In₃AlGa₂N₅As (Cm) | r2SCAN meta-GGA | electronic density of states near the Fermi level (within about 0.4 eV) 0.072 states/eV per atom | ΔH_mix relative to In₃Ga₃N₅As (Cm) and In₃Al₃N₅As (Cm) -5.317 meV/atom
ScPd₂Cu (P4/mmm) | HSE06 hybrid DFT | electronic density of states near the Fermi level (within about 0.4 eV) 0.280 states/eV per atom
NbCrP (P31m) | r2SCAN+rVV10 | electronic density of states near the Fermi level (within about 0.4 eV) 0.696 states/eV per atom | maximum atom-resolved spin moment 0.000 μ_B
TiPd₇ (Fm-3m), neutral vacancy on the Ti sublattice (V_{Ti}), periodic cell with 32 atoms | r2SCAN meta-GGA | electronic density of states near the Fermi level (within about 0.4 eV) 1.076 states/eV per atom